Calculated properties

r²SCAN predicts that Sr3Ga2SnSi in Imm2 has a ΔH_f of -0.64 eV atom⁻¹.

r²SCAN gives TiAuIn2 in P4/mmm a ΔH_f of -0.28 eV atom⁻¹.

r²SCAN predicts that Eu2TmTaO6 in C2/m has a ΔH_f of -3.48 eV atom⁻¹.

r²SCAN predicts that Y7Pd3 in P63mc has a ΔH_f of -0.56 eV atom⁻¹.

r²SCAN predicts that CdGaBO4 in I-4 has a ΔH_f of -2.06 eV atom⁻¹.

r2SCAN+rVV10 predicts that C6H16Cl4CoN2 in C2/c has a ΔH_f of -0.42 eV atom⁻¹.

r²SCAN predicts that SmMn2Si2 in I4/mmm has a ΔH_f of -0.64 eV atom⁻¹.

r²SCAN predicts that Y2Ru2In in P4/mbm has a ΔH_f of -0.40 eV atom⁻¹.

r²SCAN gives SrCa2Ag9 in R-3m a ΔH_f of -0.23 eV atom⁻¹.

r2SCAN+rVV10 gives Mg(NH3)2Cl2 (magnesium chloride diammoniate) in Imma a ΔH_f of -0.97 eV atom⁻¹. When Mg(NH3)2Cl2 (Cmmm) is measured, the formation enthalpy is -895.3 kJ/mol (single crystal).

r²SCAN gives Sc2MgAl in P4/mmm a ΔH_f of -0.27 eV atom⁻¹.

r2SCAN+rVV10 predicts that SrGa4Se7 in Pmn21 has a ΔH_f of -0.97 eV atom⁻¹.